Computed values

cinnabar (mercury(II) sulfide) in P3221, #154, -0.75% biaxial strain in the (10-10) plane by PBE+D3(BJ) → calculated band gap E_g 1.18 eV; vs measured: unstrained HgS (cinnabar (alpha), P3121): band gap 2.1 eV (direct)
InB2N3 in Fmm2 by LDA → calculated band gap E_g 0.00 eV